Nb₂GaC(0001)/cubic CdS(111)A Schottky contact by r2SCAN+rVV10 with HSE06 band edges (remark: this method failed a lab check: a barrier's change between two metals on one substrate) -> n-SBH 0.214 eV, p-SBH 1.90 eV
Rb₂PbCl₆(111)/tetragonal ZrO₂(101) stack by r2SCAN+rVV10 with HSE06 band edges -> hole barrier from Rb₂PbCl₆ into ZrO₂ -0.750 eV, electron barrier from ZrO₂ into Rb₂PbCl₆ -4.16 eV
YAlO₃(100)/Ru(0001) interface by r2SCAN+rVV10 -> film–substrate separation 2.07 Å
Sn(110)/ZrC(100) stack, lattice match 2 by r2SCAN+rVV10 -> ideal work of separation (W_sep) 1.56 J/m2, closest atomic contact across the interface 2.27 Å, work function difference (Sn minus ZrC) 0.345 eV